Simulation summary

Formula, System, Functional, Remark, Arrhenius activation energy of the reaction from the adsorbed state (250 °C) [eV], Log10 of the rate constant of the reaction from the adsorbed state in s⁻¹ (250 °C), Log10 of the reaction probability per collision (250 °C)
low-cristobalite SiO2(101) carrying 4.9 Si-H moieties per nm², "reaction Ru(tmm)(CO)3 → Ru(tmm)(CO)2* + CO (Ru(tmm)(CO)3 = tricarbonyl(trimethylenemethane)ruthenium), at a gas pressure of 10 Pa, in a 1.63 nm² simulation cell", transition-state theory on ωB97M-V//r2SCAN+rVV10, r2SCAN+rVV10 missed its lab check on sticking probabilities; a higher saddle may lie on the way, 1.65, -2.1, -15.6